When a two-dimensional structure of Li$_2$PtBr$_6$ (P$\bar{3}$1m) (1 layer) is calculated with HSE12s, the calculated band gap is 3.19 eV.
When the RbAg$_3$Se$_2$ (110) surface (C2/m) (8.3 Å film) is calculated with GGA-PBEsol, the electron affinity is 2.88 eV.
When a (100) film of CaAuGa (about 8 Å thick (on the ordered crystal's own axes), with Sr for the outermost Ca) is calculated with GGA-PBEsol, the work function is 2.56 eV.
When palladium-site cadmium (Cd$_{Pd}$) in Sc$_4$PdNi$_2$Cu (R$\bar{3}$m) (1 in 4) is calculated with r²SCAN, the density of states within about 0.4 eV of the Fermi level is 0.664 states/eV per atom.
When indium-site cadmium (Cd$_{In}$) in BaAuZnIn (R3m) (1 in 8) is calculated with GGA-PBEsol, the substitution energy is 0.16 eV.
We ran r²SCAN on Zn substituting for As in Ag3AsS4 (Pmn21) (1 in 4) and found that its substitution energy is 0.87 eV.
When ZrCoHg (P$\bar{6}$2m) is calculated with OFR2 (remark: doubtful), the net magnetic moment is 0.11 μB per atom.
When TiSe2 (C2/m) is calculated with rev-vdW-DF2, the density of states within about 0.4 eV of the Fermi level is 0.347 states/eV per atom.
When the HfV$_2$O$_6$ (110) surface (C2/m) (12.9 Å film) is calculated with AM05, the largest spin moment on one atom is 0.994 μB.
When ScInN2 (R3m) is calculated with TASK, the calculated widest gap near the Fermi level is 1.631 eV and the calculated gap between filled and empty levels is 1.631 eV.
When the TiVO$_4$ (100) surface (I4$_1$md) (9.7 Å film) is calculated with HSE, the net magnetic moment is 0.17 μB per atom.
We ran GGA-PBEsol on a (010) film of Ca2AlSi (about 11 Å thick (on the ordered crystal's own axes)) and found that its density of states within about 0.2 eV of the Fermi level is 0.492 states/eV per atom.
When ordered Sn$_{0.1875}$Ge$_{0.0625}$Si$_{0.75}$ (Cm) is calculated with LAK, the density of states within about 0.4 eV of the Fermi level is 0.073 states/eV per atom.
When La$_2$Ir$_2$RuNi (C2/m) is calculated with GGA-PBEsol, the calculated band gap is 0.00 eV.
We ran HSE on aluminum-site gallium (Ga$_{Al}$) in Nb$_3$Al$_2$C (P4$_1$32) (1 in 8) (remark: doubtful: it includes the strain energy of another functional's geometry) and found that its substitution energy is 0.04 eV.
When a neutral chromium vacancy (V$_{Cr}$) (site 2 of 2) in ZnCr$_2$SnO$_6$ (R3) (40-atom cell) is calculated with GGA-PBEsol, the net spin moment of the cell is 18 μB and the largest spin moment on one atom is 2.420 μB.